CH$_{3}$NCH on the (111) surface of rhodium
functional: rev-vdW-DF2
remark: this method missed its lab check
energy of formation from CH$_{4}$(g), NH$_{3}$(g) and H$_{2}$(g): 1.58 eV

gas-phase dissociative ionization e⁻ + SiCl2(SMe2) → SiCl2 + Me2S⁺ + 2 e⁻
functional: r2SCAN-D4//ωB97X-D3(BJ)
remark: not checked against measurements
thermochemical threshold E$_{th}$(0 K): 9.22 eV